Computed values

* BaCu6SeTe6 (P2): HSE06 calculated widest gap near the Fermi level 0.243 eV, calculated gap between filled and empty levels 0.243 eV
* BaIr4In6, (001)-cut slab, about 10 Å thick, orientation given in the ordered crystal's axes, with aluminum in place of the outermost indium: HSE06 calculated band gap 0.0 eV
* Sr2PdPt3Sb4 (P-4m2): r2SCAN+SOC density of states within about 0.4 eV of the Fermi level 0.460 states/eV per atom
* V2OF4 (C2/c): vdW-DF2 (remark: doubtful: it includes the strain energy of another functional's geometry) energy of formation -3.0 eV/atom
* Y2Sc2Ge2N (100) surface (I4/mmm), slab thickness = 6.4 Å: r²SCAN density of states within about 0.2 eV of the Fermi level 0.806 states/eV per atom
* Ti4CuNi (P4/mmm): BEEF-vdW density of states within about 0.4 eV of the Fermi level 0.813 states/eV per atom
* cubic tin dioxide (Pa-3), Co_Sn, 1/8 substitution: TM net spin moment of the cell 1 μB, largest spin moment on one atom 0.650 μB
* YRh3P (I4mm): AM05 density of states within about 0.4 eV of the Fermi level 0.644 states/eV per atom
* ordered Cd0.75Zn0.25Te (Pmc2_1), V_Te (q = 0) (site 1 of 4), 32-site supercell, all Δμ = 0 relative to the elemental phases: vdW-DF3-opt1 (remark: doubtful: it includes the strain energy of another functional's geometry) defect formation energy 2.4 eV
* Fe2Pt (001) surface (I4_1/amd), slab thickness = 11.3 Å: PBEsol work function 4.9 eV
* AlGe9Si2 (P1), pair in the close arrangement: r²SCAN (remark: doubtful) interaction energy of the pair (negative for attraction) 0.262 eV
* Ta3Pd (Pm-3n), Pd_Ta (q = 0), supercell of 32 atoms, under palladium-rich conditions: PBEsol defect formation energy -0.3 eV
* Cs2PdTe2 (010) surface (Immm), slab thickness = 12.3 Å: HSE06 mean distance to the nearest neighbour 3.078 Å, distance between the film's outermost nuclei 11.60 Å, shortest distance between two atoms 2.669 Å
* Ta3Mo (010) surface (P2_1/m), slab thickness = 6.9 Å: BEEF-vdW (remark: doubtful: it includes the strain energy of another functional's geometry) surface energy 2.7 J/m2
* CaRu2P2 (I4/mmm), C_i (q = 0), 25-site supercell, all Δμ = 0 relative to the elemental phases: HSE06 (remark: doubtful: it includes the strain energy of another functional's geometry) defect formation energy 2.0 eV
* MgHf12Al3 (P4/mmm), neutral Al-on-Hf antisite (site 2 of 5), 32-atom cell: TM density of states within about 0.4 eV of the Fermi level 0.825 states/eV per atom